First-principles data

a shorted capacitor of polar (Pca21) HfO2 (001) between Mo(110) electrodes (8 cation planes thick, bcc Mo strained to fit the film, abrupt single-domain model, polarization counted from cubic fluorite, with 1 O removed for each outermost cation at its top interface, polarized toward the top interface) was studied in r2SCAN+rVV10 (remark: not checked against measurements), where its out-of-plane electric field in the film (negative if it opposes the polarization) equals -6.2 MV/cm.